Computed values

BaCuZn2 (R3m) by r2SCAN meta-GGA -> formation enthalpy -0.19 eV atom⁻¹
MgCd3Hg2Te6 (P3m1) by PET-OMAD-S (machine-learned potential) -> formation enthalpy -0.37 eV atom⁻¹
ordered Rb0.5K0.5Sr0.75Ca0.25Bi (Fmm2) by GGA-PBEsol -> formation enthalpy -0.69 eV atom⁻¹
costibite (CoSbS) by GGA-PBEsol -> formation enthalpy -0.46 eV atom⁻¹
NaAg5Po2F2 (I4/mmm) by HSE06 hybrid DFT (remark: doubtful: it includes the strain energy of another functional's geometry) -> formation enthalpy -0.60 eV atom⁻¹
Cd5SnS4Se2 (P-3m1) by r2SCAN meta-GGA -> formation enthalpy -0.66 eV atom⁻¹
Sc4NSe3 (Cmmm) by r2SCAN meta-GGA -> formation enthalpy -1.82 eV atom⁻¹
NbTi3C2N2 (I4/mmm) by HSE06 hybrid DFT -> formation enthalpy -1.35 eV atom⁻¹
ordered Hg0.8Mg0.2S0.8Te0.2 (Imm2) by GGA-PBEsol -> formation enthalpy -0.41 eV atom⁻¹
ZrPtCuSn (F-43m) by rev-vdW-DF2 (remark: doubtful: it includes the strain energy of another functional's geometry) -> formation enthalpy -0.56 eV atom⁻¹
Ru2CuAg (Pmmm) by optB88-vdW -> formation enthalpy 0.51 eV atom⁻¹
ScPdAuZn (F-43m) by MACE-MPA-0 (machine-learned potential) -> formation enthalpy -0.68 eV atom⁻¹